DFT results

- H/Si(111) at a coverage of one H on every top-layer Si atom, etch step (*Si)SiI3 + HCl(g) → *SiH + SiI3Cl(g) (HCl breaking the last Si-Si back bond), lateral cell size: 1.15 nm²: transition-state theory on RPBE//r2SCAN+rVV10 (remark: r2SCAN+rVV10 missed its lab check on barriers; a lower path may exist) log₁₀ of the barrier-crossing rate (s⁻¹ per free site) from the gas phase at 25 °C and 1 Torr -36.6, log₁₀ of the barrier-crossing rate (s⁻¹ per free site) from the gas phase at 250 °C and 1 Torr -19.7, log₁₀ of the barrier-crossing rate (s⁻¹ per free site) from the gas phase at 600 °C and 1 Torr -10.5
- anatase TiO2 with 2 Al for Ti and 1 O vacancy in 8 formula units, one quasi-random cell, stress-free, space group P-1: HSE06 on r2SCAN+rVV10 geometries (remark: not checked against measurements; the anatase cell is partly reconstructed) calculated E_gap 4.42 eV
- m-ZrO2, Mn_Zr: DD-RSH-CAM shortest Mn–O separation, defect charge +3 1.80 Å, off-center displacement of Mn (charge state +3) 0.43 Å, shortest Mn–O separation, defect charge +1 1.86 Å, off-center displacement of Mn (charge state +1) 0.42 Å, shortest Mn–O separation, defect charge 0 1.85 Å, off-center displacement of Mn (charge state 0) 0.31 Å
- beta-Si3N4, H_i, total magnetic moment 0 μB for q = +1 and 1 μB for q = 0, metastable configuration at q = +1: HSE06 (remark: a lower electronic state was found; one charge is never the lowest (negative U); the carrier changes its orbital on the way; one vibration describes it poorly; from an extrapolated curve; such barriers missed their lab check, and real ones can be far lower) electron capture barrier Eb (classical, CCD, initial charge state q = +1) 0.10 eV, electron capture barrier from Marcus theory (initial charge state +1) 0.14 eV, ΔEb for h⁺ capture (Marcus), initial charge state 0 0.00 eV
- bare, unpassivated NiSi(010) (space group No. 62, Pnma setting, b shortest), C atom (bonded to 3 H and C; one of 4 alike) of intact adsorbed SiH3(NiPr2), 0.89 nm⁻² coverage: PBEsol ΔSCF on r2SCAN+rVV10 geometries (remark: its lab check passed, but had no case like this; the thin slab distorts; the surface is metastable, as it has a lower form) binding energy Eb of the carbon 1s level with respect to the Fermi energy after calibration to one experimental line 284.64 eV
- O⁺ fragment ion production via e⁻ + CrO2Cl(NH2) → CrOCl(NH2) + O⁺ + 2e⁻ in the gas phase: ωB97M-V//ωB97X-D3(BJ) (remark: not checked against measurements; unsure, as CCSD(T) disagrees; the double hybrid and the other functionals disagree) 0 K thermochemical threshold energy 17.69 eV
- Si2=N• dangling bond near the Si3N4/polar GaN interfaces, 4.8 Å into the amorphous Si3N4 from interface 2, the N face, (000-1), of GaN against Si3N4, total charge 0, reaction: N-H + H′2 → N-H′ + HH′: HSE06 (remark: one path at one site in one model; not checked against measurements) total-energy change from initial to final state 0.00 eV
- isolated neutral He–Zr atom pair, spin treatment: unrestricted, state: lowest found: scalar-relativistic r2SCAN difference between the numbers of majority- and minority-spin electrons at 1.3 Å 4, difference between the numbers of majority- and minority-spin electrons at 1.4 Å 4, difference between the numbers of majority- and minority-spin electrons at 1.5 Å 4, difference between the numbers of majority- and minority-spin electrons at 1.6 Å 4, difference between the numbers of majority- and minority-spin electrons at 1.8 Å 4, difference between the numbers of majority- and minority-spin electrons at 2 Å 4
- HfSiO4 (I4_1/amd), (F_O + V_O) complex, most favourable atomic arrangement for each defect charge: DD-r2SCAN (remark: not checked against measurements) relaxation volume (charge state +1, electron reservoir at the VBM) -2.8 Å3, defect relaxation volume in charge state +1 at EF = E_CBM 1.1 Å3, dΔE_f/dε for (001) in-plane biaxial strain (positive in tension), q = +1, εF = 0 at the VBM 48 meV/%, rate of change of the formation energy with uniaxial-stress tensile strain along [100], q = +1, Fermi energy at the valence band edge, lowest value over orientations -14 meV/%, formation energy change per unit tensile strain under [100] uniaxial stress, highest value over orientations, q = +1, EF at the valence band maximum 59 meV/%
- bixbyite In2O3 (Ia-3), interstitial H next to interstitial O, charge -1, C3 symmetry, atom: the defect's O, with 1 H, 3 In and 3 O as neighbours: r2SCAN maximum eigenvalue of the atom's 3×3 on-site Hessian block (all other atoms frozen) 49.3 eV/Å², middle eigenvalue of the on-site force-constant matrix with all other atoms held fixed 17.3 eV/Å², smallest eigenvalue of the on-site force-constant matrix with all other atoms held fixed 17.3 eV/Å²
- amorphous multicomponent oxide with In, Ga and Zn cations in a mole ratio of 3:1:2, In atom (bonded to 6 O; to 5 O without the defect; 3.97 Å from the defect) at an O vacancy (charge +2; the missing O was bonded to 1 In, 2 Ga and 1 Zn; nearest metals Zn at 2.0 Å, In at 2.1 Å, Ga at 2.2 Å, Ga at 2.3 Å and In at 3.7 Å): HSE06 on r2SCAN geometries (remark: such values missed their lab check, which had only other elements; a learned potential made the glass; includes a lasting rearrangement of the glass) ¹¹⁵In nuclear quadrupole coupling constant (C_Q) -436 MHz
- aqueous-phase [TiO(C2H6O7P2)(H2O)3], distorted octahedral, singlet, ligand bound by 2 phosphoryl O, protonated at alcohol O and phosphoryl O ×2; ligand, in any protonation state: 1-hydroxyethane-1,1-diphosphonate: ωB97M-V/SMD//B3LYP-D4 with no outer waters E_HOMO -9.855 eV, lowest virtual orbital energy εL (possibly a diffuse state) 0.369 eV, implicit-solvent free energy of solvation -265.5 kJ/mol, dipole moment 19.14 D
- low-density amorphous InGaZnO4 (5.53 g/cm³), O atom (bonded to 2 Ga at 1.79 to 1.80 Å), melt-quench model no. 3, without defects: r2SCAN (remark: such values missed their lab check; a learned potential made the glass) ¹⁷O NMR quadrupolar coupling parameter C_Q -6.27 MHz, η (EFG) 0.42
- Σ13 (31-40)[0001] symmetric tilt grain boundary in hcp Os: r2SCAN (remark: this method missed its lab check) interfacial energy of the grain boundary 2.424 J/m^2, excess volume per unit area 0.35 Å
- gas-phase reaction CH3C(O)OH + cyclo[CH2SiH2CH2SiH2] → CH3SiH2CH2SiH2OC(CH3)O, second reactant: a molecular model of a carbosilane ring of two Si; surface modeled: a low-k organosilicate: transition-state theory with Eckart tunneling on ωB97M-V//ωB97X-D3(BJ) (remark: not checked against measurements) log10 P_rxn (per collision, T = 100 °C, high-pressure limit) -19.4, log10 P_rxn (per collision, T = 200 °C, high-pressure limit) -16.7, log10 P_rxn (per collision, T = 300 °C, high-pressure limit) -14.8, log10 P_rxn (per collision, T = 400 °C, high-pressure limit) -13.5
- RhO(hfac) on Rh(211), hfac: hexafluoroacetylacetonate: rev-vdW-DF2 length of the longest C-F bond within the adsorbed species 1.36 Å
- the gas-phase silylation YCl3 + SiH4 → Y(SiH3)Cl2 + HCl: CCSD(T)//ωB97X-D3(BJ) (remark: not checked against measurements) enthalpy change of the reaction at 298 K 228.2 kJ/mol
- cubic Y2O3 (Ia-3), F on O's site, charge 0, spin 1/2, about C1 symmetry, nucleus: F with 4 Y at 2.33 to 2.60 Å, part of the defect, 2.6 Å from the atom with the most spin: HSE06 (remark: this charge is never the stable one) integrated spin magnetization in the atom's Voronoi volume 0.009 electrons, atomic s spin population ρs (PAW sphere) 0.001 electrons, spin-up minus spin-down p occupation in the atom's PAW sphere 0.002 electrons
- bare W(100), one impact of a neutral 8 eV He atom, incident along the normal, on a line that passes 1.08 Å from W at the top and 1.44 Å from W 1.5 Å below the top, slab at 0 K, depths below the host's highest atom, negative above it: r2SCAN molecular dynamics (remark: one trajectory, not a mean) instantaneous penetration depth of the projectile at 0.7 fs -3.32 Å, instantaneous penetration depth of the projectile at 4 fs -2.67 Å, instantaneous penetration depth of the projectile at 7.3 fs -2.02 Å, instantaneous penetration depth of the projectile at 10.7 fs -1.37 Å, instantaneous penetration depth of the projectile at 14.7 fs -0.76 Å, instantaneous penetration depth of the projectile at 19.2 fs -0.44 Å
- Hf(N(CH3)2)3N adsorbed on Hf/N-terminated HfN(100): r2SCAN+rVV10//rev-vdW-DF2 (remark: the same calculation in rev-vdW-DF2 missed its lab check; the program warned about an electronic state) reaction energy to form it from solid hafnium and gaseous CH4, NH3 and H2 0.24 eV
- amorphous In-Ga oxide (In:Ga = 1:5), In atom (bonded to 6 O; 3.65 Å from the defect) at an O vacancy holding two H (charge 0; as two H on metals; the missing O was bonded to 1 In and 3 Ga; nearest metals Ga at 2.1 Å, Ga at 2.1 Å, In at 2.3 Å, Ga at 2.8 Å and In at 3.5 Å): r2SCAN (remark: not checked against measurements; a learned potential made the glass; with the core hole its sign may differ) In 1s XPS binding energy shift (initial-state approximation) referenced to the mean of all In sites in the defect-free film -0.19 eV, defect-induced initial-state shift in the In 1s binding energy of the same atom -0.15 eV
- SiI3OC(CH3)(CHC(CH3)(O)) on the Si-terminated IrSi(011) surface (b < a < c): rev-vdW-DF2 (remark: a lower, chelated state may have been missed) internal O-Si bond length of the adsorbate 1.61 Å, length of the longest Si-I bond within the adsorbed species 2.53 Å
- monoclinic (P21/c) ZrO2 with Sc on 6.25% of the cation sites and compensating vacancies on 1.56% of the O sites, clamped to the polar phase's (111) plane at +3% biaxial strain, in its own lowest orientation, one quasi-random Zr30Sc2O63 cell: r2SCAN+rVV10 (remark: not checked against measurements) mean strain-clamped static permittivity, electronic plus ionic 21.0, static permittivity normal to the film at fixed strain, with its long axis at about 55° to the film's normal, its twofold axis at about 55° to the film's normal and the normal within its obtuse angle 21.3, direction-averaged optical permittivity 4.95, ε_min^S (static, smallest principal value) 17.7, intermediate principal value of the clamped static dielectric tensor 21.9, ε_max^S (static, largest principal value) 23.5
- SiCl4 on hydroxylated m-HfO2(-111) (2.3 terminal OH, 2.3 bridging OH, 2.3 H2O per nm²), molecular adsorption, coverage 0.76 nm⁻²: r2SCAN+rVV10 (remark: not checked against measurements; at best metastable, as a reacted form is lower in r2SCAN+rVV10; a bond of the surface opens) ΔE_ads (negative means binding) -1.47 eV
- interstitial H in amorphous In-Ga-Zn oxide (In:Ga:Zn = 2:1:3): r2SCAN (remark: a learned potential made the glass; not checked against measurements; the RPA puts such levels lower in energy; some of its traps are shallow in r2SCAN, and may ionise in a larger cell) σ[ε(+1/-1)] over samples, each charge at its lowest-energy site 0.27 eV
- GaAs (F-43m), recoiling As atom, bonded to 4 Ga, 144-atom cell at 0 K, kicked along [-0.08 -1 -0.75], 33° from pointing at a bonded neighbour, on a line that passes 0.6 Å from the As atom 4.0 Å ahead, one trajectory after a recoil of 24.8 eV: RPBE on r2SCAN geometries (remark: not checked against measurements) stored energy of the relaxed damage 7.05 eV
- SnO2(110) (rutile, initially clean) following 1:2 O-to-Cl exchange of 3.1 O/nm², reaction O(surface) + Cl2(g) → 2 Cl(surface) + 1/2 O2(g), in-plane supercell area: 1.29 nm2: HSE06//r2SCAN+rVV10 (remark: not checked against measurements; sensitive to the slab's thickness) mean differential reaction energy over the range from zero to this coverage -1.09 eV
- the second transition state in the aqueous cleavage of the Si-Ge bond of SiH(GeH3)(SiH3)-GeH3 (a cluster model of SiGe) by OH⁻, 3 further explicit waters, etchant at 1 mol/L, direct path with no adduct; at this point: H transfer: B3LYP-D4/C-PCM distance between the central Si and the leaving Ge 4.074 Å, imaginary frequency (absolute value) 1353 1/cm
- TiAl3-type HfGa3, single-crystalline, (100) top surface, I ∥ [010], specularity parameter p = 0 at all surfaces: r2SCAN + a Boltzmann size-effect model (remark: not checked against measurements; its bulk resistivity comes from a calculation that missed its lab check) line resistivity at 295 K (5 nm CD, aspect ratio 1) 45.9 uOhm cm, line resistivity at 295 K (10 nm CD, aspect ratio 1) 28.2 uOhm cm, line resistivity at 295 K (20 nm CD, aspect ratio 1) 19.2 uOhm cm
- beta-Ga2O3, C_O, O site surrounded by 3 Ga atoms averaging 1.87 Å away, m_tot(q = +2) = 0 μB, m_tot(q = +1) = 1 μB, q = +2 not in its ground-state configuration: HSE06 (remark: one charge is never the lowest (negative U); a lower electronic state was found; such barriers missed their lab check, and real ones can be far lower) electron capture barrier from Marcus theory (initial charge state +2) 0.26 eV
- adsorbate-free Mo (110) facet, surface Mo atom (bonded to 10 Mo, and to C of the adsorbate; level with the adsorbate-free surface's top heavy atom) beside intact adsorbed Mo(C6H6)2, 0.89 nm⁻² coverage: r2SCAN on r2SCAN+rVV10 geometries (remark: partly dissociated, with a bond stretched by over 18%; at best metastable, as a reacted form is lower) Bader charge on Mo in the ground state 0.14 e, atoms-in-molecules (AIM) charge on Mo with the core vacancy present and its charge counted -0.30 e
- O-terminated TiN(111) with 1 ML O on the sites of the next N layer and H on 1/3 of the O atoms, reaction O-H* + HfCp2Cl2 → O-Hf(C5H5)2Cl* + HCl (HfCp2Cl2 = dichlorobis(cyclopentadienyl)hafnium), 0.93 nm² periodic slab model: rev-vdW-DF2//r2SCAN+rVV10 (remark: not checked against measurements) reaction energy from the separated reactants to the adsorbed products 0.26 eV, overall reaction energy, separated reactants to separated products 0.68 eV, E_des of the gaseous product 0.42 eV